Simulation summary

| formula | symmetry | case | functional | remark | result |
|---|---|---|---|---|---|
| hexagonal beryllia (BeO) | #186 | [0001](10-10) slip, interlayer distance across the slip plane: 1.55 Å | HSE06 on r2SCAN geometries | not checked against measurements; a relaxation didn't converge; the crystal came apart on this path, so it's no barrier to slip | unstable stacking fault energy γ_usf with relaxation only normal to the slip plane 3672 mJ/m² |
| cubic indium(III) arsenide (InAs) | #216 | glide on (111) with slip vector 1/2[1-10], shuffle-type slip, both in-plane axes shortened by 2% | LDA on r2SCAN geometries | not checked against measurements | unstable stacking fault energy γ_usf with relaxation only normal to the slip plane 717 mJ/m² |
| tetragonal titanium aluminide (TiAl) | #123 | glide on (111) with slip vector 1/2[1-10] | LDA on r2SCAN geometries | not checked against measurements | unstable stacking fault energy γ_usf with relaxation only normal to the slip plane 954 mJ/m² |
| hexagonal molybdenum monocarbide (MoC) | #187 | glide on (0001) with slip vector 1/3[11-20] | DFT (r2SCAN) | not checked against measurements | unstable stacking energy, atoms relaxed laterally as well as along the fault normal 2231 mJ/m²; normalised shear displacement at the peak of the γ-line, relaxed laterally and along the normal 0.3 |
| cubic rhodium silicide (RhSi) | #198 | [100](001) slip, interlayer distance across the slip plane: 1.43 Å | DFT (r2SCAN) | not checked against measurements | unstable stacking energy, atoms relaxed laterally as well as along the fault normal 1474 mJ/m²; normalised shear displacement at the peak of the γ-line, relaxed laterally and along the normal 0.25 |
| TiB2 | P6/mmm | slip by 1/3[11-20] on (0001), between atomic planes 1.61 Å apart | RPBE on r2SCAN geometries | not checked against measurements | unstable stacking energy, atoms relaxed laterally as well as along the fault normal 3052 mJ/m² |
| hexagonal zinc(II) oxide (ZnO) | #186 | glide on (0001) with slip vector 1/3[1-100], glide set, n = 2×10²⁰ cm⁻³ | DFT (r2SCAN) | not checked against measurements | unstable stacking fault energy γ_usf with relaxation only normal to the slip plane 1011 mJ/m²; fractional slip displacement at the energy maximum, relaxed only along the plane normal 0.5; maximum restoring stress, relaxation along the plane normal only 17.69 GPa; generalized stacking fault energy (GSFE) at the end of the slip path, relaxed only normal to the fault plane 66.8 mJ/m² |
| hexagonal zirconium diboride (ZrB2) | #191 | glide on (01-11) with slip vector 1/3[11-2-3], interlayer distance across the slip plane: 1.45 Å | PBEsol on r2SCAN geometries | not checked against measurements | unstable stacking fault energy γ_usf with relaxation only normal to the slip plane 4474 mJ/m² |
| cubic indium(III) phosphide (InP) | #216 | glide on (111) with slip vector 1/2[1-10], shuffle-set slip | HSE06 on r2SCAN geometries | not checked against measurements | unstable stacking energy, atoms relaxed laterally as well as along the fault normal 958 mJ/m² |
| Pt3Ti | Pm-3m | slip by 1/6[11-2] on (111), between atomic planes 2.26 Å apart | RPBE on r2SCAN geometries | not checked against measurements; the energy rises all the way to the end | unstable stacking fault energy γ_usf with relaxation only normal to the slip plane 532 mJ/m² |
| hexagonal hafnium (Hf) | #194 | glide on (10-10) with slip vector 1/3[-12-10], ε_∥ = +2% (biaxial, in-plane, tension positive) | DFT (r2SCAN) | not checked against measurements | unstable stacking fault energy γ_usf with relaxation only normal to the slip plane 496 mJ/m²; fractional slip displacement at the energy maximum, relaxed only along the plane normal 0.42; maximum restoring stress, relaxation along the plane normal only 5.99 GPa |
| hexagonal silicon carbide (SiC) | #186 | glide on (0001) with slip vector 1/3[2-1-10], 4H polytype, shuffle set, 2% biaxial tensile strain | HSE06 on r2SCAN geometries | not checked against measurements | unstable stacking energy, atoms relaxed laterally as well as along the fault normal 4137 mJ/m² |
| cubic platinum dialuminide (PtAl2) | #225 | glide on (001) with slip vector 1/2[110], interlayer distance across the slip plane: 1.48 Å | PBEsol on r2SCAN geometries | not checked against measurements | unstable stacking fault energy γ_usf with relaxation only normal to the slip plane 2034 mJ/m² |
| cubic germanium (Ge) | #227 | glide on (111) with slip vector 1/6[11-2], glide set, 3% normal compression of the slip plane, enthalpy-type fault energy at the fixed normal stress this strain produces | LDA on r2SCAN geometries | not checked against measurements | unstable stacking fault energy γ_usf with relaxation only normal to the slip plane 1708 mJ/m²; generalized stacking fault energy (GSFE) at the end of the slip path, relaxed only normal to the fault plane 90.9 mJ/m² |
| cubic aluminium phosphide (AlP) | #216 | glide on (110) with slip vector 1/2[1-10] | LDA on r2SCAN geometries | not checked against measurements | unstable stacking energy, atoms relaxed laterally as well as along the fault normal 1448 mJ/m² |
| cubic zinc telluride (ZnTe) | #216 | glide on (111) with slip vector 1/2[1-10], on the shuffle plane, 3% out-of-plane compression, constant-stress work term included | LDA on r2SCAN geometries | not checked against measurements | unstable stacking energy, atoms relaxed laterally as well as along the fault normal 629 mJ/m² |
| cubic ruthenium aluminide (RuAl) | #221 | [001](110) slip, normal strain of −3% across the plane (negative = compressive), σ_⊥ held at the resulting value and its work included | DFT (r2SCAN) | not checked against measurements; this method probably overstates the magnetism | unstable stacking fault energy γ_usf with relaxation only normal to the slip plane 1515 mJ/m²; fractional slip displacement at the energy maximum, relaxed only along the plane normal 0.5; maximum restoring stress, relaxation along the plane normal only 20.84 GPa |
| cubic cobalt aluminide (CoAl) | #221 | [001](110) slip | LDA on r2SCAN geometries | not checked against measurements | unstable stacking fault energy γ_usf with relaxation only normal to the slip plane 2041 mJ/m² |
| cubic cobalt monosilicide (CoSi) | #198 | [010](001) slip, interlayer distance across the slip plane: 1.28 Å | DFT (r2SCAN) | not checked against measurements; a lower, probably false magnetic state was set aside | unstable stacking fault energy γ_usf with relaxation only normal to the slip plane 1862 mJ/m²; fractional slip displacement at the energy maximum, relaxed only along the plane normal 0.29 |
| Ti | P63/mmc | slip by 1/3[1-100] on (0001) | RPBE on r2SCAN geometries | not checked against measurements | unstable stacking fault energy γ_usf with relaxation only normal to the slip plane 393 mJ/m²; generalized stacking fault energy (GSFE) at the end of the slip path, relaxed only normal to the fault plane 295 mJ/m² |
| cubic carbon (C) | #227 | glide on (111) with slip vector 1/2[1-10], shuffle set, free-electron concentration of 10×10²⁰ cm⁻³ | HSE06 on r2SCAN geometries | not checked against measurements; an electronic state is unsure | unstable stacking energy, atoms relaxed laterally as well as along the fault normal 8526 mJ/m² |
| GaAs | F-43m | slip by 1/2[1-10] on (111), in the glide set | PBEsol on r2SCAN geometries | not checked against measurements | unstable stacking energy, atoms relaxed laterally as well as along the fault normal 1297 mJ/m² |
| cubic cadmium selenide (CdSe) | #216 | glide on (111) with slip vector 1/2[1-10], glide-set slip | HSE06 on r2SCAN geometries | not checked against measurements; the cell has little or no gap | unstable stacking energy, atoms relaxed laterally as well as along the fault normal 559 mJ/m² |
| cubic boron arsenide (BAs) | #216 | glide on (111) with slip vector 1/2[1-10], shuffle plane, p-type with a carrier density of 2×10²⁰ cm⁻³ | PBEsol on r2SCAN geometries | not checked against measurements | unstable stacking fault energy γ_usf with relaxation only normal to the slip plane 2919 mJ/m² |